Calculated properties

- reaction ZrCl4* + Si* → ZrCl3* + SiCl* on Si-terminated ZrSi2(021) (axes c < a < b): harmonic transition-state theory on r2SCAN+rVV10//rev-vdW-DF2 (remark: the same calculation in rev-vdW-DF2 missed its lab check on barriers) log10 of the forward rate coefficient in s⁻¹ per surface site at 200 °C, for unit coverages of the reactants 5.1, log10 of the forward rate coefficient in s⁻¹ per surface site at 300 °C, for unit coverages of the reactants 6.4, log10 of the forward rate coefficient in s⁻¹ per surface site at 400 °C, for unit coverages of the reactants 7.3, log10 of the site-normalized backward rate constant in s⁻¹ at unit coverages, 300 °C 2.4